Simulation summary

Ta(CH3)3(NH2)Cl2 adsorbed on the N-terminated (10-11) surface of ε-TaN / rev-vdW-DF2 (remark: a bond is so stretched that an adsorbate may be little more than its pieces; a pose with a barely broken bond is lower; some starts fell apart, so it may be short-lived) / intra-adsorbate Ta–N bond length: 2.40 Å